Sc2Ga3Al (P63/mmc) / DFT-r2SCAN / EFG tensor eigenvalue Vzz for Sc -0.04 ×10²¹ V/m² / EFG tensor eigenvalue Vzz for Ga 3.79 ×10²¹ V/m² / Ga-site field-gradient asymmetry parameter 0.61 / absolute value of the nuclear quadrupole coupling constant of gallium 15.7 MHz / highest Ga NQR frequency 8.31 MHz / EFG tensor eigenvalue Vzz for Al 1.80 ×10²¹ V/m²
Tl₂In₂SnI₆ (C2/m) / r²SCAN+rVV10 / EFG tensor eigenvalue Vzz for Sn 1.04 ×10²¹ V/m² / Sn-site field-gradient asymmetry parameter 0.49
MnRuZn₂ (I4/mmm) / DFT-r2SCAN / EFG tensor eigenvalue Vzz for Mn 5.55 ×10²¹ V/m² / Mn-site field-gradient asymmetry parameter 0.00 / absolute value of the nuclear quadrupole coupling constant of manganese 44.3 MHz / highest Mn NQR frequency 13.3 MHz / EFG tensor eigenvalue Vzz for Ru -4.10 ×10²¹ V/m² / Ru-site field-gradient asymmetry parameter 0.00
CaLaAgSe₂S (Cmcm) / r²SCAN+rVV10 / EFG tensor eigenvalue Vzz for Ag 2.32 ×10²¹ V/m² / Ag-site field-gradient asymmetry parameter 0.14 / EFG tensor eigenvalue Vzz for Ca -1.72 ×10²¹ V/m² / Ca-site field-gradient asymmetry parameter 0.50 / absolute value of the nuclear quadrupole coupling constant of calcium 1.70 MHz / highest Ca NQR frequency 0.355 MHz
ZnWO4 (P2/c) / DFT-r2SCAN / EFG tensor eigenvalue Vzz for Zn 1.88 ×10²¹ V/m² / Zn-site field-gradient asymmetry parameter 0.13 / absolute value of the nuclear quadrupole coupling constant of zinc 5.56 MHz / highest Zn NQR frequency 1.66 MHz / EFG tensor eigenvalue Vzz for W 20.1 ×10²¹ V/m² / W-site field-gradient asymmetry parameter 0.53
LaBr₂F (P6₃/mmc) / r²SCAN+rVV10 / EFG tensor eigenvalue Vzz for La 14.3 ×10²¹ V/m² / La-site field-gradient asymmetry parameter 0.00 / absolute value of the nuclear quadrupole coupling constant of lanthanum 71.2 MHz / highest La NQR frequency 15.2 MHz / EFG tensor eigenvalue Vzz for Br 1.95 ×10²¹ V/m² / Br-site field-gradient asymmetry parameter 0.00
Cs4Au3As (Pmm2) / DFT-r2SCAN / EFG tensor eigenvalue Vzz for As -18.1 ×10²¹ V/m² / As-site field-gradient asymmetry parameter 0.41 / absolute value of the nuclear quadrupole coupling constant of arsenic 136 MHz / highest As NQR frequency 70.1 MHz
NaZnF₄ (P2₁/c) / DFT-r2SCAN / EFG tensor eigenvalue Vzz for Na 1.11 ×10²¹ V/m² / Na-site field-gradient asymmetry parameter 0.49 / absolute value of the nuclear quadrupole coupling constant of sodium 2.80 MHz / highest Na NQR frequency 1.45 MHz / EFG tensor eigenvalue Vzz for Zn -4.02 ×10²¹ V/m² / Zn-site field-gradient asymmetry parameter 0.21
La₂NiGa₇ (P4̄m2) / DFT-r2SCAN / EFG tensor eigenvalue Vzz for La -4.24 ×10²¹ V/m² / La-site field-gradient asymmetry parameter 0.55 / absolute value of the nuclear quadrupole coupling constant of lanthanum 21.1 MHz / highest La NQR frequency 4.38 MHz / EFG tensor eigenvalue Vzz for Ni -1.26 ×10²¹ V/m² / Ni-site field-gradient asymmetry parameter 0.00
Mo₂RhPd (P4/mmm) / DFT-r2SCAN / EFG tensor eigenvalue Vzz for Mo 0.35 ×10²¹ V/m² / Mo-site field-gradient asymmetry parameter 0.00 / absolute value of the nuclear quadrupole coupling constant of molybdenum 0.186 MHz / highest Mo NQR frequency 0.056 MHz / EFG tensor eigenvalue Vzz for Rh 0.04 ×10²¹ V/m² / EFG tensor eigenvalue Vzz for Pd -0.75 ×10²¹ V/m²
Sr₂RhZrO₆ (Fm3̄m) / DFT-r2SCAN / EFG tensor eigenvalue Vzz for Sr 0.00 ×10²¹ V/m² / EFG tensor eigenvalue Vzz for Rh 0.00 ×10²¹ V/m² / EFG tensor eigenvalue Vzz for Zr 0.00 ×10²¹ V/m² / EFG tensor eigenvalue Vzz for O 6.31 ×10²¹ V/m² / O-site field-gradient asymmetry parameter 0.00 / absolute value of the nuclear quadrupole coupling constant of oxygen 3.91 MHz
BaAuScSe₃ (P2₁/m) / r²SCAN+rVV10 / EFG tensor eigenvalue Vzz for Ba 3.50 ×10²¹ V/m² / Ba-site field-gradient asymmetry parameter 0.84 / absolute value of the nuclear quadrupole coupling constant of barium 20.0 MHz / highest Ba NQR frequency 11.1 MHz / EFG tensor eigenvalue Vzz for Sc -1.54 ×10²¹ V/m² / Sc-site field-gradient asymmetry parameter 0.72
Ni₂Cu₃Al (Cmmm) / DFT-r2SCAN / EFG tensor eigenvalue Vzz for Ni -2.09 ×10²¹ V/m² / Ni-site field-gradient asymmetry parameter 0.58 / absolute value of the nuclear quadrupole coupling constant of nickel 8.20 MHz / highest Ni NQR frequency 4.32 MHz / EFG tensor eigenvalue Vzz for Al 1.07 ×10²¹ V/m² / Al-site field-gradient asymmetry parameter 0.26
C₁₄H₉IN₄O₂ (P1̄) / r²SCAN+rVV10 / EFG tensor eigenvalue Vzz for I 108 ×10²¹ V/m² / I-site field-gradient asymmetry parameter 0.04 / absolute value of the nuclear quadrupole coupling constant of iodine 1798 MHz / highest I NQR frequency 539 MHz
SrRhAsF (P4/nmm) / DFT-r2SCAN / EFG tensor eigenvalue Vzz for Sr -0.31 ×10²¹ V/m² / Sr-site field-gradient asymmetry parameter 0.00 / absolute value of the nuclear quadrupole coupling constant of strontium 2.27 MHz / highest Sr NQR frequency 0.379 MHz / EFG tensor eigenvalue Vzz for Rh 1.18 ×10²¹ V/m² / Rh-site field-gradient asymmetry parameter 0.00
RbAg₂Br₆ (C2/m) / r²SCAN+rVV10 / EFG tensor eigenvalue Vzz for Rb 2.95 ×10²¹ V/m² / Rb-site field-gradient asymmetry parameter 0.32 / absolute value of the nuclear quadrupole coupling constant of rubidium 9.51 MHz / highest Rb NQR frequency 4.83 MHz / EFG tensor eigenvalue Vzz for Ag -7.12 ×10²¹ V/m² / Ag-site field-gradient asymmetry parameter 0.30
Tl₂AgPdCl₆ (I4/m) / r²SCAN+rVV10 / EFG tensor eigenvalue Vzz for Tl -1.38 ×10²¹ V/m² / Tl-site field-gradient asymmetry parameter 0.00 / EFG tensor eigenvalue Vzz for Ag 0.42 ×10²¹ V/m² / Ag-site field-gradient asymmetry parameter 0.00
Sr₇Ge₃ (P6₃mc) / DFT-r2SCAN / EFG tensor eigenvalue Vzz for Ge -4.46 ×10²¹ V/m² / Ge-site field-gradient asymmetry parameter 0.18 / absolute value of the nuclear quadrupole coupling constant of germanium 21.1 MHz / highest Ge NQR frequency 3.51 MHz
KAg₂SbBr₈ (P1̄) / r²SCAN+rVV10 / EFG tensor eigenvalue Vzz for K 1.68 ×10²¹ V/m² / K-site field-gradient asymmetry parameter 0.81 / absolute value of the nuclear quadrupole coupling constant of potassium 2.45 MHz / highest K NQR frequency 1.35 MHz / EFG tensor eigenvalue Vzz for Ag -5.90 ×10²¹ V/m² / Ag-site field-gradient asymmetry parameter 0.38
Cs₄HTeI (I4mm) / r²SCAN+rVV10 / EFG tensor eigenvalue Vzz for I -1.69 ×10²¹ V/m² / I-site field-gradient asymmetry parameter 0.00 / absolute value of the nuclear quadrupole coupling constant of iodine 28.1 MHz / highest I NQR frequency 8.43 MHz
Li2CaP2O7 (R32) / DFT-r2SCAN / EFG tensor eigenvalue Vzz for Li 0.36 ×10²¹ V/m² / Li-site field-gradient asymmetry parameter 0.00 / absolute value of the nuclear quadrupole coupling constant of lithium 0.346 MHz / highest Li NQR frequency 0.173 MHz / EFG tensor eigenvalue Vzz for Ca -2.49 ×10²¹ V/m² / Ca-site field-gradient asymmetry parameter 0.00
Sr₆Bi₂PN (P2₁/c) / r²SCAN+rVV10 / EFG tensor eigenvalue Vzz for N -0.27 ×10²¹ V/m² / N-site field-gradient asymmetry parameter 0.88 / absolute value of the nuclear quadrupole coupling constant of nitrogen 0.133 MHz / highest N NQR frequency 0.128 MHz
BaBiO₃ (Imma) / DFT-r2SCAN / EFG tensor eigenvalue Vzz for Ba -5.75 ×10²¹ V/m² / Ba-site field-gradient asymmetry parameter 0.58 / absolute value of the nuclear quadrupole coupling constant of barium 32.8 MHz / highest Ba NQR frequency 17.3 MHz / EFG tensor eigenvalue Vzz for Bi -1.62 ×10²¹ V/m² / Bi-site field-gradient asymmetry parameter 0.02
Fe₅Co₆Al (Immm) / DFT-r2SCAN / EFG tensor eigenvalue Vzz for Al -0.17 ×10²¹ V/m² / Al-site field-gradient asymmetry parameter 0.47 / absolute value of the nuclear quadrupole coupling constant of aluminum 0.598 MHz / highest Al NQR frequency 0.172 MHz
SrHfBr₆ (C2/m) / r²SCAN+rVV10 / EFG tensor eigenvalue Vzz for Sr -3.97 ×10²¹ V/m² / Sr-site field-gradient asymmetry parameter 0.07 / absolute value of the nuclear quadrupole coupling constant of strontium 29.3 MHz / highest Sr NQR frequency 4.87 MHz / EFG tensor eigenvalue Vzz for Hf 1.64 ×10²¹ V/m² / Hf-site field-gradient asymmetry parameter 0.58
Zr₂TiTe₆ (C2/m) / r²SCAN+rVV10 / EFG tensor eigenvalue Vzz for Zr -4.48 ×10²¹ V/m² / Zr-site field-gradient asymmetry parameter 0.05 / absolute value of the nuclear quadrupole coupling constant of zirconium 19.1 MHz / highest Zr NQR frequency 5.71 MHz / EFG tensor eigenvalue Vzz for Ti -2.44 ×10²¹ V/m² / Ti-site field-gradient asymmetry parameter 0.08
Cr3Rh4Ir (I4/mmm) / DFT-r2SCAN / EFG tensor eigenvalue Vzz for Rh -2.15 ×10²¹ V/m² / Rh-site field-gradient asymmetry parameter 0.51
Ca(N3)2·2H2O (P21/c) / r²SCAN+rVV10 / EFG tensor eigenvalue Vzz for Ca 1.62 ×10²¹ V/m² / Ca-site field-gradient asymmetry parameter 0.17 / absolute value of the nuclear quadrupole coupling constant of calcium 1.60 MHz / highest Ca NQR frequency 0.342 MHz
VNi2Ru (I-4m2) / DFT-r2SCAN / EFG tensor eigenvalue Vzz for V -2.31 ×10²¹ V/m² / V-site field-gradient asymmetry parameter 0.00 / absolute value of the nuclear quadrupole coupling constant of vanadium 2.91 MHz / highest V NQR frequency 0.624 MHz / EFG tensor eigenvalue Vzz for Ru 3.32 ×10²¹ V/m² / Ru-site field-gradient asymmetry parameter 0.00
ScHfGa6 (P4/mmm) / DFT-r2SCAN / EFG tensor eigenvalue Vzz for Sc 0.59 ×10²¹ V/m² / Sc-site field-gradient asymmetry parameter 0.00 / absolute value of the nuclear quadrupole coupling constant of scandium 3.15 MHz / highest Sc NQR frequency 0.675 MHz / EFG tensor eigenvalue Vzz for Hf -3.35 ×10²¹ V/m² / Hf-site field-gradient asymmetry parameter 0.00
Zr₃Ir₂Pd (Cmmm) / DFT-r2SCAN / EFG tensor eigenvalue Vzz for Pd -5.13 ×10²¹ V/m² / Pd-site field-gradient asymmetry parameter 0.19 / absolute value of the nuclear quadrupole coupling constant of palladium 81.9 MHz / highest Pd NQR frequency 24.4 MHz
NbFe6Ge6 (P6/mmm) / DFT-r2SCAN / EFG tensor eigenvalue Vzz for Nb -4.74 ×10²¹ V/m² / Nb-site field-gradient asymmetry parameter 0.00 / absolute value of the nuclear quadrupole coupling constant of niobium 36.7 MHz / highest Nb NQR frequency 6.11 MHz / EFG tensor eigenvalue Vzz for Fe -3.83 ×10²¹ V/m² / Fe-site field-gradient asymmetry parameter 0.40